AM05 run on rhombohedral Cu5Sn (space group R32) finished: average volume per atom = 12.9 Å³/atom
hybrid DFT (HSE06) run on rhombohedral LiH3N3C3S3Cl (space group R3m) finished: average volume per atom = 17.2 Å³/atom
DFT-PBEsol run on trigonal TiMnCrO6 (space group P312) (remark: not the ground state) finished: average volume per atom = 9.5 Å³/atom
N12 run on B2 CoSi finished: average volume per atom = 10.8 Å³/atom
HSE12 run on rhombohedral Ag8In3Sn (space group R3m), +2% strain applied along the [0001] axis finished: average volume per atom = 20.6 Å³/atom
DFT (r2SCAN) run on monoclinic IrNiCu2Ag3 (space group Cm) finished: average volume per atom = 14.2 Å³/atom
hybrid DFT (HSE06) run on NiCuAl2 (space group Cmme) finished: average volume per atom = 12.6 Å³/atom
HISS run on tetragonal Ba6Bi3N2 (space group I4/mmm), +2% strain applied along the [110] axis (remark: doubtful: it relaxed to a cell whose proportions differ from the given one's by over 8%) finished: average volume per atom = 37.8 Å³/atom
SevenNet-l3i5 (machine-learned potential) run on tetragonal La3Pd2 (space group I4/mmm) (remark: doubtful: it relaxed to a cell whose proportions differ from the given one's by over 8%) finished: average volume per atom = 28.0 Å³/atom
SevenNet-0 (machine-learned potential) run on tetragonal Re4CrSi3 (space group I4/mcm) finished: average volume per atom = 13.5 Å³/atom
DFT (r2SCAN) run on trigonal La9Co2NiBi3 (space group P-3m1), +1.2% strain applied along the [1-100] axis finished: average volume per atom = 30.8 Å³/atom
DFT (r2SCAN) run on monoclinic Zr3Ni2Si3Ge (space group Cm) finished: average volume per atom = 15.6 Å³/atom